Computed values

According to DFT (r2SCAN), CaLaSi4 [I-4m2] has a resistivity–mean free path product along the worst axis of 36.8 ×10⁻¹⁶ Ω m².